crystal; symmetry; theory; avg. Bader charge (Ta) [e]; avg. Bader charge (Ga) [e]
Ga₃Ta₅; #140; DFT-r2SCAN; 0.60; -1.00